Calculated properties

We ran r2SCAN on Be$_{6}$O$_{3}$(BO$_{3}$)$_{2}$ [C2/c] and found that its shear modulus is 67 GPa and its modulus of elasticity is 179 GPa.